Computed values

Compound	Symmetry	Method	Minimum direct energy gap less the fundamental gap with the dielectric-dependent hybrid DD-r²SCANH [eV]
hexagonal Ta$_{3}$SI$_{7}$	P6$_{3}$mc	DD-r²SCANH with spin-orbit coupling	0.00
trigonal Lu$_{2}$CuSe$_{3}$Cl	P3m1	DD-r²SCANH with spin-orbit coupling	0.99